Simulation summary

| Formula | Symmetry | Case | Functional | Calculated direct gap Eg,dir [eV] | experiment |
|---|---|---|---|---|---|
| cubic Cl6K2Sn | Fm-3m, #225 | +2% uniaxial strain along [111], other dimensions held | PBE0@PBE | 4.566 | - |
| TiSiC2 | P63mc | +3% uniaxial strain along [0001], other dimensions held | PBE0 | 2.691 | - |
| AsGa | - | on the lattice of AlAs | PBE | 0.211 | unstrained AsGa (F-43m): band gap 1.4 eV (300 K) |
| 1T-PtS2 | - | - | MS2 | 0.951 | - |